Simulation summary

Ta₃TiC₄ (space group I4/mmm) by TM (remark: doubtful: it includes the strain energy of another functional's geometry) → formation energy -0.81 eV per atom
PtPS (space group P2₁3) by r2SCAN → formation energy -0.53 eV per atom
Ca₃Ag₃PSb₂ (space group P6̄2m) by PET-OMat-S (machine-learned potential) → formation energy -0.68 eV per atom
MgPbSe₂ (space group R3m) by HSE06 → formation energy -0.91 eV per atom
LaPdNiSb₂ (space group P4/nmm) by PET-OMat-S (machine-learned potential) → formation energy -0.82 eV per atom
Ti₂NbSn (space group Ama2) by PBEsol → formation energy -0.31 eV per atom
Au₅Ga₂Pb₂ (space group C2/m) by PET-MAD-S 1.6 (machine-learned potential) → formation energy -0.12 eV per atom
ordered Mg₀.₄Zn₀.₆S₀.₈Te₀.₂ (space group R3m) by WC (remark: doubtful: it includes the strain energy of another functional's geometry) → formation energy -0.83 eV per atom
CuAl2-type AgIn₂ by HSE06 (remark: doubtful: it includes the strain energy of another functional's geometry) → formation energy -0.05 eV per atom
NiSnBi (space group R3̄m) by SevenNet-l3i5 (machine-learned potential) → formation energy -0.09 eV per atom
VFe₂PdPt₅ (space group Fmm2) by MACE-MPA-0 (machine-learned potential) → formation energy -0.34 eV per atom
Y₆MoO₁₂ (space group R3̄) by r2SCAN → formation energy -3.57 eV per atom
CsAlSe2 (space group Ama2) by r2SCAN → formation energy -1.37 eV per atom
CaBe₂P₂ (space group P3̄m1) by PBEsol → formation energy -0.77 eV per atom
CaPtGa₂ (space group Cmcm) by BEEF-vdW (remark: doubtful: it includes the strain energy of another functional's geometry) → formation energy -0.73 eV per atom
Ba4Mg3Ag (space group P4/mmm) by MACE-MPA-0 (machine-learned potential) → formation energy -0.09 eV per atom
ZrTi₂SnSe₈ (space group P2) by rev-vdW-DF2 → formation energy -0.95 eV per atom
GaAlNAs (space group Pmn21) by r2SCAN → formation energy -0.65 eV per atom
TaNiGe (space group Pnma) by optB86b-vdW (remark: doubtful: it includes the strain energy of another functional's geometry) → formation energy -0.42 eV per atom
ordered Ca₃Sn₀.₇₅Si₀.₂₅O (space group P4/mmm) by PBEsol → formation energy -1.66 eV per atom
AgAuSn (space group F-43m) by rVV10 (remark: doubtful: it includes the strain energy of another functional's geometry) → formation energy -0.04 eV per atom
Ge₂ZnO₂BrCl (space group P1̄) by rev-vdW-DF2 → formation energy -1.22 eV per atom
Nb₃Mo₄ (space group R3̄) by r2SCAN+SOC (remark: doubtful: it includes the strain energy of another functional's geometry) → formation energy -0.12 eV per atom
Y₄BSeS₂ (space group Cmmm) by PBEsol → formation energy -1.69 eV per atom